DFT (r2SCAN) run on Ga-doped InP (F-43m, 3.1×10²⁰ cm⁻³, 1.56% of In sites substituted), periodic impurity array (q = 0), undoped r2SCAN+rVV10 latt. params., w/o SOC (remark: not checked against measurements) finished: conduction band velocity renormalization v/v_undoped at the nominal Fermi level for one electron per dopant (corrected for Brillouin-zone folding) = 1, conduction-band unfolding weight at the nominal Fermi energy for one electron per impurity = 99 %, Ga character of the conduction band at the Fermi level corresponding to one electron per dopant = 1.8 %, CB weight on replaced host atom (undoped, at EF for n = N_dopant) = 0.9 %
DFT (r2SCAN) run on InN:Ge (P6₃mc) with [Ge] = 8.9×10²⁰ cm⁻³ (2.78% of In sites), periodically repeated neutral dopants, lattice constants fixed at the undoped r2SCAN values, no SOC (remark: not checked against measurements) finished: relative band velocity at EF (doped/undoped, with the dopant-array band-folding correction) = 1, spectral weight retained by the unfolded band at EF = 97 %, fraction of the band's weight on germanium at the Fermi surface = 1.0 %, projection of the pristine host band onto the atom the dopant replaces, at the Fermi surface = 1.1 %
LAK on r²SCAN geometries run on W-substituted R3m InGaZnO₄ (Zn-site fraction 4%, dopant density 4.9×10²⁰ cm⁻³), Ga and Zn in separate layers, periodic neutral dopants, undoped r2SCAN lattice, site symmetry 3m, no SOC (remark: not checked against measurements) finished: relative band velocity at EF (doped/undoped, with the dopant-array band-folding correction) = 1.01, spectral weight retained by the unfolded band at EF = 97 %, fraction of the band's weight on tungsten at the Fermi surface = 0.3 %, projection of the pristine host band onto the atom the dopant replaces, at the Fermi surface = 0.3 %
TASK on r²SCAN geometries run on BAs (F-43m) with Ge on 3.12% of the B sites (1.1×10²¹ cm⁻³), periodic array of neutral dopants, at the undoped r2SCAN lattice, no spin-orbit coupling (remark: not checked against measurements) finished: relative band velocity at EF (doped/undoped, with the dopant-array band-folding correction) = 0.97, spectral weight retained by the unfolded band at EF = 78 %, fraction of the band's weight on germanium at the Fermi surface = 8.6 %, projection of the pristine host band onto the atom the dopant replaces, at the Fermi surface = 1.4 %
LAK on r²SCAN+rVV10 geometries run on 2H-MoSe2 (P63/mmc) with O on 1% of the Se sites (3.2×10²⁰ cm⁻³), bulk layered crystal, periodic array of neutral dopants, at the undoped r2SCAN+rVV10 lattice, no spin-orbit coupling (remark: not checked against measurements) finished: conduction band velocity renormalization v/v_undoped at the nominal Fermi level for one electron per dopant (corrected for Brillouin-zone folding) = 0.96, conduction-band unfolding weight at the nominal Fermi energy for one electron per impurity = 97 %, O character of the conduction band at the Fermi level corresponding to one electron per dopant = 0.3 %, CB weight on replaced host atom (undoped, at EF for n = N_dopant) = 0.2 %
TASK on r²SCAN geometries run on Zn₂SnO₄ (P₄₁₂₂) with W at 3.1×10²¹ cm⁻³ on 12.5% of Zn sites, ordered array of neutral impurities, 6 nearest-neighbor O, pure host's r2SCAN lattice, local symmetry 2, spin-orbit coupling neglected (remark: not checked against measurements) finished: relative band velocity at EF (doped/undoped, with the dopant-array band-folding correction) = 0.93, spectral weight retained by the unfolded band at EF = 95 %, fraction of the band's weight on tungsten at the Fermi surface = 2.3 %, projection of the pristine host band onto the atom the dopant replaces, at the Fermi surface = 1.6 %
LAK on r²SCAN geometries run on 4H-SiC (P63mc) doped with cadmium to 1.3×10²¹ cm⁻³ (2.78% of the carbon sites), ordered neutral h-site dopants, 4 Si neighbors, undoped-host lattice (r2SCAN), site sym. 3m, w/o SOC (remark: not checked against measurements; another form is close in energy, and other methods may prefer it) finished: relative valence-band velocity after folding correction, at a hole filling of one per dopant = 0.91, unfolded VB spectral weight retention at the one-hole-per-dopant level = 77 %, Cd site projection of the valence band at the Fermi level of one hole per dopant = 0.3 %, percentage of valence-band character on the replaced atom in the pristine host at the Fermi energy set by one hole per dopant = 2.1 %
LAK on r²SCAN geometries run on InGaZnO4 (R3m) with Ta on 4% of the Ga sites (4.9×10²⁰ cm⁻³), crystal with Ga and Zn in separate layers, periodic array of neutral dopants, at the undoped r2SCAN lattice, no spin-orbit coupling (remark: not checked against measurements) finished: relative band velocity at EF (doped/undoped, with the dopant-array band-folding correction) = 0.99, spectral weight retained by the unfolded band at EF = 98 %, fraction of the band's weight on tantalum at the Fermi surface = 0.5 %, projection of the pristine host band onto the atom the dopant replaces, at the Fermi surface = 0.6 %